Computed values

In experiments on Na2Cr2O7 (P-1), the density is 2.52 g/cm³ (286 K) and the cohesive energy is 4730.6 kJ/mol (enthalpy of atomisation at 298 K).
Q: What does DFT (r2SCAN) give for Na2Cr2O7 (sodium dichromate) (space group P-1, #2)?
A: The crystallographic density Dx is 2.85 g cm⁻³, the energy above the lowest-energy combination of other phases is -13 meV per atom and the E_coh is 4.58 eV per atom.

Q: What does r2SCAN+rVV10 give for Na2MgSnS4 (space group P2/m)?
A: The crystallographic density Dx is 3.30 g cm⁻³, the energy above the lowest-energy combination of other phases is 3 meV per atom and the E_coh is 3.69 eV per atom.

Task: estimate the DFT (r2SCAN) result for Ta7N9 (space group P321).
Answer: crystallographic density Dx 12.60 g cm⁻³, energy above the lowest-energy combination of other phases 221 meV per atom, E_coh 7.27 eV per atom and N(EF) 0.21 per eV per atom

Task: estimate the DFT (r2SCAN) result for Pt5Cu (space group I4/mmm).
Answer: crystallographic density Dx 19.54 g cm⁻³, energy above the lowest-energy combination of other phases 9 meV per atom, E_coh 5.48 eV per atom and N(EF) 1.06 per eV per atom

Q: What does DFT (r2SCAN) give for ZrNi4Cd (space group F-43m, #216)?
A: The crystallographic density Dx is 9.13 g cm⁻³, the energy above the lowest-energy combination of other phases is -36 meV per atom, the E_coh is 4.57 eV per atom and the N(EF) is 0.59 per eV per atom.

Q: What does DFT (PBEsol) give for MgCoIr (space group Cmcm)?
A: The crystallographic density Dx is 10.83 g cm⁻³, the energy above the lowest-energy combination of other phases is 15 meV per atom and the N(EF) is 1.10 per eV per atom.

Task: estimate the r2SCAN+rVV10 result for TiSeS (space group P-3m1, #164).
Answer: crystallographic density Dx 4.24 g cm⁻³, energy above the lowest-energy combination of other phases -2 meV per atom, E_coh 4.98 eV per atom and N(EF) 0.12 per eV per atom

Task: estimate the DFT (r2SCAN) result for NbMoO4 (space group P-1).
Answer: crystallographic density Dx 6.14 g cm⁻³, energy above the lowest-energy combination of other phases 15 meV per atom and E_coh 6.37 eV per atom

Task: estimate the DFT (r2SCAN) result for Ti7Ir6Pt3N3 (space group Pm-3m, #221).
Answer: crystallographic density Dx 13.99 g cm⁻³, energy above the lowest-energy combination of other phases 238 meV per atom, E_coh 6.61 eV per atom and N(EF) 0.44 per eV per atom

Task: estimate the r2SCAN+U+rVV10 result for CuO2 (copper peroxide) (space group P21/c, #14).
Answer: crystallographic density Dx 5.49 g cm⁻³ and energy above the lowest-energy combination of other phases 138 meV per atom

Task: estimate the r2SCAN+rVV10 result for LiBa4BiTe3 (space group Pmmn).
Answer: crystallographic density Dx 5.28 g cm⁻³, energy above the lowest-energy combination of other phases 33 meV per atom and E_coh 3.99 eV per atom

Q: What does DFT (r2SCAN) give for UZrC2 (space group R-3m, #166)?
A: The crystallographic density Dx is 10.25 g cm⁻³, the energy above the lowest-energy combination of other phases is 11 meV per atom, the E_coh is 7.23 eV per atom and the N(EF) is 0.55 per eV per atom.

Q: What does DFT (r2SCAN) give for Ni6Zn2C (space group P4/mmm, #123)?
A: The crystallographic density Dx is 8.61 g cm⁻³, the energy above the lowest-energy combination of other phases is 63 meV per atom, the E_coh is 4.38 eV per atom and the N(EF) is 0.18 per eV per atom.

Q: What does r2SCAN+U give for Gd7Cu16ZnO32 (space group P1)?
A: The crystallographic density Dx is 7.24 g cm⁻³ and the energy above the lowest-energy combination of other phases is 38 meV per atom.

When BaWO4 (I41/a) is measured, the density is 6.35 g/cm³ (tetragonal).
Q: What does r2SCAN+rVV10 give for tetragonal barium tungstate?
A: The crystallographic density Dx is 6.44 g cm⁻³, the energy above the lowest-energy combination of other phases is -64 meV per atom and the E_coh is 6.55 eV per atom.

Q: What does DFT (r2SCAN) give for HfCoAs (space group Pnma, #62)?
A: The crystallographic density Dx is 11.81 g cm⁻³, the energy above the lowest-energy combination of other phases is 46 meV per atom, the E_coh is 5.42 eV per atom and the N(EF) is 0.10 per eV per atom.

Task: estimate the DFT (r2SCAN) result for Ba6SrNi2W3O18 (space group P-3m1, #164).
Answer: crystallographic density Dx 7.32 g cm⁻³, energy above the lowest-energy combination of other phases 16 meV per atom and E_coh 6.01 eV per atom

Q: What does DFT (r2SCAN) give for Zr2ON2 (space group C2/m, #12)?
A: The crystallographic density Dx is 6.18 g cm⁻³, the energy above the lowest-energy combination of other phases is 59 meV per atom and the E_coh is 7.09 eV per atom.

Task: estimate the r2SCAN+rVV10 result for MgCN2 (magnesium cyanamide) (space group R-3m, #166).
Answer: crystallographic density Dx 2.48 g cm⁻³, energy above the lowest-energy combination of other phases -324 meV per atom and E_coh 5.57 eV per atom

Q: What does r2SCAN+rVV10 give for Au3NbTe4 (space group P-43m, #215)?
A: The crystallographic density Dx is 8.29 g cm⁻³, the energy above the lowest-energy combination of other phases is 1 meV per atom and the E_coh is 3.77 eV per atom.

Q: What does DFT (r2SCAN) give for Ba8PdTa16O24(PO3)(PO4)15 (space group R3, #146)?
A: The crystallographic density Dx is 5.60 g cm⁻³, the energy above the lowest-energy combination of other phases is 21 meV per atom and the E_coh is 6.43 eV per atom.

Q: What does r2SCAN+rVV10 give for ZrOSe (space group P4/nmm, #129)?
A: The crystallographic density Dx is 6.92 g cm⁻³, the energy above the lowest-energy combination of other phases is 20 meV per atom and the E_coh is 6.51 eV per atom.

Task: estimate the DFT (r2SCAN) result for Ni3InGeS2 (space group R-3m, #166).
Answer: crystallographic density Dx 6.76 g cm⁻³, energy above the lowest-energy combination of other phases 91 meV per atom, E_coh 4.12 eV per atom and N(EF) 0.46 per eV per atom

Task: estimate the DFT (r2SCAN) result for Al3SbO7 (space group P-1, #2).
Answer: crystallographic density Dx 4.97 g cm⁻³ and E_coh 5.74 eV per atom